Simulation summary

At the vdW-DF3-opt1 level, tetragonal Mo1 Ta1(100) in P4/nmm (4.8 Å thick layer) shows a vacuum work function of 4.04 eV.